First-principles data

r2SCAN meta-GGA run on hexagonal Ag6AlMg [P-6m2], V_Ag^0 defect (site 2 of 2), supercell size: 24 atoms (remark: doubtful) finished: electronic density of states near the Fermi level (within about 0.4 eV) = 0.309 states/eV per atom
r2SCAN+rVV10 run on orthorhombic CaMoO5Pb [Imm2] finished: computed bandgap = 2.63 eV
HSE06 hybrid DFT run on trigonal dipalladium silicide (Pd2Si) [P31m], Cd_Pd defect (11-fold site), substitution level 1/18 finished: electronic density of states near the Fermi level (within about 0.4 eV) = 0.119 states/eV per atom
r2SCAN meta-GGA run on rhombohedral Au6GaZn8 [R-3], (10-11) face, film thickness 11.9 Å (remark: doubtful: the cells may differ in a second way, such as a distortion that only some of them made, so their differences needn't come from the stated change) finished: E_surf = 0.93 J/m²
HSE06 hybrid DFT run on Sc2AlNbO7 [Cm], (010) surface, 4.4 Å film finished: computed bandgap = 5.00 eV
DD-r2SCANH run on monoclinic CdO7Zn6 [C2] finished: computed maximum gap around the Fermi energy = 2.618 eV, computed ε(lowest unoccupied) − ε(highest occupied) = 2.618 eV
r2SCAN+rVV10 run on TiS3 [P21/m], Ge substituting for S (site 2 of 3), 1 in 24 (remark: doubtful: it includes the strain energy of another functional's geometry) finished: substitution energy = 1.71 eV
r2SCAN meta-GGA run on hexagonal molybdenum(IV) telluride, K_Mo defect, substitution level 1/8 (remark: doubtful: it includes the strain energy of another functional's geometry) finished: substitution energy = 3.57 eV
DFT (PBEsol) run on orthorhombic CoMo5Ta6 [Immm], (001) face, film thickness 20.2 Å finished: computed bandgap = 0.00 eV
r2SCAN meta-GGA run on ilmenite-type zinc metagermanate [R-3], Nb_Ge defect, substitution level 1/8 finished: net μ_spin per cell = 0.926 μ_B, largest atomic spin magnetic moment = 0.490 μ_B
r2SCAN meta-GGA run on trigonal Ga3NiSn2Y3 [P31m], V_Sn^0 defect, supercell size: 27 atoms finished: electronic density of states near the Fermi level (within about 0.4 eV) = 0.464 states/eV per atom
DFT (PBEsol) run on Ta2AuAl, (110) film, about 8 Å thick, with Sn for the outermost Al finished: electronic density of states near the Fermi level (within about 0.2 eV) = 0.579 states/eV per atom
PET-MAD-S 1.6 (machine-learned potential) run on UGe3 [Pm-3m], (111) surface, 7.2 Å film finished: E_surf = 1.12 J/m²
DFT (PBEsol) run on monoclinic Cu3GaTi2 [P2/m] (remark: doubtful: it relaxed to a cell whose proportions differ from the given one's by over 8%) finished: electronic density of states near the Fermi level (within about 0.4 eV) = 0.955 states/eV per atom, spin polarization ratio near the Fermi energy = 6.33 %, largest atomic spin magnetic moment = 0.592 μ_B
MACE-MPA-0 (machine-learned potential) run on orthorhombic GaPd2Sr2 [Immm] finished: lowest zone-center optical phonon frequency (negative if imaginary) = 79.40 cm⁻¹
DFT (PBEsol) run on KBaSb [P63/mmc] finished: lowest zone-center optical phonon frequency (negative if imaginary) = 60.48 cm⁻¹